At the GGA-PBEsol level, LaAu2ZnAl (I-4m2) (remark: without LO-TO splitting) shows a highest zone-center phonon of 247 cm-1.
At the WC level, barium strontium cadmium sulfide (Ba2SrCdS4) (P2/m) shows an electron effective mass of 0.22 m_e.